DFT results

Sc$_3$Ag$_4$Zn$_2$(132) surface in Cccm by r²SCAN+rVV10 => work function φ 3.85 eV
PtSi$_2$(101) surface in Pnnm by DFT-r2SCAN => work function φ 4.70 eV
LiNi$_2$Si(110) surface in Fm$\bar{3}$m, non-spin-polarized by DFT-r2SCAN => work function φ 4.03 eV
NbAu$_3$(112) surface in I4/mmm by r²SCAN+rVV10 => work function φ 4.90 eV
InSnTe2 in R-3m, (0001) surface by r²SCAN+rVV10 => work function φ 4.01 eV
cubic Laves phase YCo$_2$(100) surface by DFT-r2SCAN => work function φ 3.09 eV
TmHgO in P4/nmm, (101) surface by DFT-r2SCAN => work function φ 3.50 eV
Sc$_5$SiTe$_5$(001) surface in C2/m by r²SCAN+rVV10 => work function φ 4.56 eV
SrTl$_2$(10$\bar{1}$2) surface in P6$_3$/mmc by r²SCAN+rVV10 => work function φ 3.11 eV
Ti$_2$NbBi(212) surface in P4$_2$/mmc by DFT-r2SCAN => work function φ 3.72 eV
Sc6AsS3 in P21/m, (001) surface by DFT-r2SCAN => work function φ 3.27 eV
HfZr$_2$C(10$\bar{1}$4) surface in R$\bar{3}$m by DFT-r2SCAN => work function φ 4.01 eV
Sc4OsPt3 in P4/mmm, (111) surface by DFT-r2SCAN => work function φ 3.83 eV
HfZr$_4$C$_4$(001) surface in I4/m by DFT-r2SCAN => work function φ 3.48 eV
HfZrSb(001) surface in I4/mmm by DFT-r2SCAN => work function φ 3.20 eV
Sc$_8$N$_5$(10$\bar{1}$7) surface in R$\bar{3}$m by DFT-r2SCAN => work function φ 3.08 eV
Zr$_4$SiC$_3$(10$\bar{1}$2) surface in P6$_3$/mmc by DFT-r2SCAN => work function φ 3.39 eV
Mo$_5$Ge$_3$(211) surface in I4/mcm by DFT-r2SCAN => work function φ 4.55 eV
Ba$_3$ScTe$_5$(10$\bar{1}$0) surface in P6$_3$/mcm by r²SCAN+rVV10 => work function φ 2.47 eV
Y2GeP in Cmcm, (111) surface by DFT-r2SCAN => work function φ 3.54 eV
Y5Ge6 in Cmmm, (131) surface by DFT-r2SCAN => work function φ 3.80 eV
Zr$_2$CS MAX phase(10$\bar{1}$2) surface in P6$_3$/mmc by DFT-PBEsol => work function φ 3.20 eV
In$_2$SbTe(111) surface in P4/mmm by r²SCAN+rVV10 => work function φ 4.51 eV
BaZn$_3$Al$_2$(112) surface in Cmcm by r²SCAN+rVV10 => work function φ 3.28 eV
Mg$_3$Ga$_3$Al(010) surface in Imm2 by DFT-r2SCAN => work function φ 4.09 eV
YbSn3 in Pm-3m, (221) surface by DFT-r2SCAN => work function φ 3.82 eV
Ce$_4$N$_3$F(100) surface in Cmmm by DFT-r2SCAN => work function φ 2.79 eV
intermetallic NdFe₄Co(11-20) in P-6m2, no. 187 by DFT-r2SCAN => work function φ 3.73 eV
CrRu$_3$(10$\bar{1}$2) surface in P6$_3$/mmc by DFT-r2SCAN => work function φ 4.26 eV
Zr$_3$AuS(023) surface in Cmcm by DFT-r2SCAN => work function φ 3.89 eV
Cr2B in I4/mcm, (103) surface, no spin by DFT-r2SCAN => work function φ 4.52 eV; vs experiment: Cr2B (phase not stated): work function 2.58 eV (298 K)
Mg$_2$ZrCu(001) surface in P4/nmm by DFT-r2SCAN => work function φ 3.89 eV